{"compound": "Sr2HfNbO6", "space_group": "P4/mmm", "method": "SevenNet-0 (machine-learned potential)", "min. optical phonon freq. at Γ (imag. as negative) [1/cm]": 43.49}
{"compound": "Au₂SrSnO₄", "space_group": "P3̄m1", "method": "MACE-MPA-0 (machine-learned potential)", "min. optical phonon freq. at Γ (imag. as negative) [1/cm]": 33.74}
{"compound": "SnCO₄", "space_group": "I4̄", "system": "-1.2% biaxial strain in the (001) plane", "method": "DFT (PBE)", "min. optical phonon freq. at Γ (imag. as negative) [1/cm]": 145.5, "average high-frequency dielectric constant": 3.451, "polarization-averaged long-wavelength refractive index": 1.858, "birefringence n∥ − n⊥ relative to the optic axis": 0.029}
{"compound": "ordered Si₀.₅Ge₀.₅", "space_group": "P3m1", "system": "-0.5% uniaxial strain along [1-100]", "method": "PET-OMAD-S (machine-learned potential)", "min. optical phonon freq. at Γ (imag. as negative) [1/cm]": 59.50}
{"compound": "K2CuCl4", "space_group": "P4/mmm", "method": "PET-OMat-S+D3(BJ) (machine-learned potential)", "remark": "not the ground state", "min. optical phonon freq. at Γ (imag. as negative) [1/cm]": 67.11}
{"compound": "ScNbSi₂", "space_group": "Amm2", "method": "PET-OMat-S (machine-learned potential)", "min. optical phonon freq. at Γ (imag. as negative) [1/cm]": 90.66}
{"compound": "CuGaPCl", "space_group": "R3m", "system": "+4.5% uniaxial strain along [0001]", "method": "DFT (PBE)", "min. optical phonon freq. at Γ (imag. as negative) [1/cm]": 14.16}
{"compound": "β-tin Si", "space_group": "I41/amd", "system": "+2.4% uniaxial strain along [110], other dimensions held", "method": "DFT (r2SCAN)", "min. optical phonon freq. at Γ (imag. as negative) [1/cm]": 127.1}
{"compound": "InGa₂As₃", "space_group": "I4̄m2", "system": "-0.8% biaxial strain in the (001) plane", "method": "DFT (PBEsol)", "min. optical phonon freq. at Γ (imag. as negative) [1/cm]": 53.16}
{"compound": "macedonite (PTO)", "system": "+2% biaxial strain in the (001) plane", "method": "DFT (r2SCAN)", "min. optical phonon freq. at Γ (imag. as negative) [1/cm]": 88.95, "average high-frequency dielectric constant": 6.238, "polarization-averaged long-wavelength refractive index": 2.498, "expt.": "unstrained PbTiO3 (P4mm): electronic permittivity = 6.25, refractive index = 2.6977 (at 589 nm)"}
{"compound": "TiSiS₄", "space_group": "P4̄m2", "method": "SevenNet-l3i5+D3(BJ) (machine-learned potential)", "min. optical phonon freq. at Γ (imag. as negative) [1/cm]": 36.29}
{"compound": "LaYTa2O8", "space_group": "C2", "method": "DFT (r2SCAN)", "min. optical phonon freq. at Γ (imag. as negative) [1/cm]": 107.9}
{"compound": "lead(II) oxide (PbO)", "system": "freestanding sheet, +1% biaxial strain in its plane", "method": "AM05", "min. optical phonon freq. at Γ (imag. as negative) [1/cm]": 77.25}
{"compound": "Hf₂ZrC₃", "space_group": "I4/mmm", "system": "on the lattice of Hf2TiC3", "method": "DFT (r2SCAN)", "min. optical phonon freq. at Γ (imag. as negative) [1/cm]": 145.6}
{"compound": "Mg₂CdZnO₄", "space_group": "P4/mmm", "method": "PW91", "min. optical phonon freq. at Γ (imag. as negative) [1/cm]": 108.3}
{"compound": "wurtzite mercury telluride", "system": "+2.4% biaxial strain in the (11-20) plane", "method": "DFT (PBE)", "min. optical phonon freq. at Γ (imag. as negative) [1/cm]": 20.91}
{"compound": "nantokite (copper(I) chloride)", "system": "-2% uniaxial strain along [001]", "method": "RPBE", "min. optical phonon freq. at Γ (imag. as negative) [1/cm]": 99.46}
{"compound": "Sr₂InPS₆", "space_group": "Pmm2", "method": "PET-OMat-S (machine-learned potential)", "min. optical phonon freq. at Γ (imag. as negative) [1/cm]": -204.6}
{"compound": "ScZrC2", "space_group": "R-3m", "method": "SevenNet-0 (machine-learned potential)", "min. optical phonon freq. at Γ (imag. as negative) [1/cm]": 191.0}
{"compound": "BiAsSeTe₂", "space_group": "R3m", "method": "PET-OMat-S+D3(BJ) (machine-learned potential)", "min. optical phonon freq. at Γ (imag. as negative) [1/cm]": 44.24}
{"compound": "GaAlAsSb", "space_group": "P3m1", "system": "+2% biaxial strain in the (0001) plane", "method": "DFT (PBEsol)", "min. optical phonon freq. at Γ (imag. as negative) [1/cm]": 47.58}
{"compound": "Pt3Te2", "system": "sheet, +1% biaxial strain in its plane", "method": "DFT (PBE)", "min. optical phonon freq. at Γ (imag. as negative) [1/cm]": -34.83}
{"compound": "InGaP2", "space_group": "Pmn21", "method": "DFT (PBE)", "min. optical phonon freq. at Γ (imag. as negative) [1/cm]": 63.31}
{"compound": "theta-tantalum nitride", "space_group": "P6̄m2", "method": "vdW-DF", "min. optical phonon freq. at Γ (imag. as negative) [1/cm]": 501.6}
{"compound": "marcasite-type ruthenium diarsenide", "space_group": "Pnnm", "system": "+1.5% uniaxial strain along [010]", "method": "DFT (r2SCAN)", "min. optical phonon freq. at Γ (imag. as negative) [1/cm]": 133.7}
{"compound": "InSbSe2Te", "space_group": "R3m", "method": "optB88-vdW", "min. optical phonon freq. at Γ (imag. as negative) [1/cm]": 38.83}
{"compound": "WC-type molybdenum mononitride", "space_group": "P6̄m2", "system": "-1% uniaxial strain along [1-100]", "method": "DFT-LDA", "min. optical phonon freq. at Γ (imag. as negative) [1/cm]": 519.6}
{"compound": "Ge₂SnSe₂Te", "space_group": "Imm2", "method": "PET-MAD-S 1.6 (machine-learned potential)", "min. optical phonon freq. at Γ (imag. as negative) [1/cm]": -108.0}
{"compound": "Au2PdIn", "space_group": "P4/mmm", "system": "-3% biaxial strain in the (001) plane", "method": "DFT (PBEsol)", "min. optical phonon freq. at Γ (imag. as negative) [1/cm]": 65.76}
{"compound": "ordered Al₀.₅In₀.₅", "space_group": "P4/mmm", "system": "+1.5% uniaxial strain along [001]", "method": "DFT (PBE)", "min. optical phonon freq. at Γ (imag. as negative) [1/cm]": 96.93}
{"compound": "ordered MgS₀.₅Se₀.₅", "space_group": "R3̄m", "system": "+2.4% biaxial strain in the (11-20) plane, other dimensions held", "method": "DFT (PBEsol)", "min. optical phonon freq. at Γ (imag. as negative) [1/cm]": 113.8}
{"compound": "Pd₃Ag₃Sn₂", "space_group": "Pmm2", "method": "PET-MAD-S 1.6 (machine-learned potential)", "min. optical phonon freq. at Γ (imag. as negative) [1/cm]": 62.11}